Calculated properties

## V3Ta5 in P4/mmm, +2% biaxial strain in the (001) plane
HSE06 results
average DOS within approximately ±0.2 eV of the Fermi level: 1.218 states/eV per atom

## Hg3Mg2Se4Te in Imm2, orthorhombic
MACE-MPA-0 (machine-learned potential) results
K_0: 38 GPa

## MoNb in Pm-3m, cubic
PET-OMAD-S (machine-learned potential) results
Voigt–Reuss–Hill shear modulus: 56.79 GPa
polycrystalline Young's modulus (Hill): 155.7 GPa
ΔE relative to Imm2: -26.36 meV atom⁻¹
Poisson's ratio from the Hill-averaged bulk and shear moduli: 0.371
aggregate compressional wave velocity V_P: 5.365 km/s
polycrystalline shear wave velocity: 2.429 km/s

## C4H5NO4Se in P-1, +2.4% uniaxial strain along [010]
MACE-MPA-0+D3(BJ) (machine-learned potential) results
remark: doubtful: a label or description may not fit the structure that was computed
strain energy per atom: 0.272 meV atom⁻¹
uniaxial normal stress (compression negative): 0.197 GPa

## CoPtPdNi5 in P4/mmm
TM results
net magnetization: 0.7 μB/atom

## B2Fe5Pd in Immm, orthorhombic, ferromagnetic
HSE06 results
remark: doubtful: it includes the strain energy of another functional's geometry
E_f: 0.1 eV per atom

## Ba2HgMoO6 in I4/m, tetragonal
HSE06 results
E_f: -2.1 eV per atom

## Ge6S2Se3Te in P1, triclinic
PBEsol results
longest Ge bond length in the first coordination shell: 3.182 Å

## Mo3W4 in I4/mmm, tetragonal, +1% uniaxial deformation along [110]
EAM (force field) results
strain energy per atom: 1.782 meV atom⁻¹
uniaxial normal stress (compression negative): 3.609 GPa

## Ag3LaSb2 in P-3m1, trigonal, applied [1-100]–[11-20] shear of +2.25%
SCAN0 results
calculated bandgap energy: 0.9 eV

## Mo in Fm-3m, cubic
PBEsol+DMFT results
long-time d-shell moment in the paramagnet (maximum over sites): 0.099 μ_B
largest instantaneous d-electron local moment: 1.769 μ_B
quasiparticle mass renormalization: 1.125

## LiNbS2 in P-6m2
vdW-DF-C09 results
harmonic mean of the directional hole effective masses: 0.700 m₀
Voigt–Reuss–Hill shear modulus: 31.40 GPa
polycrystalline Young's modulus (Hill): 84.09 GPa
c11: 190.0 GPa
c12: 47.00 GPa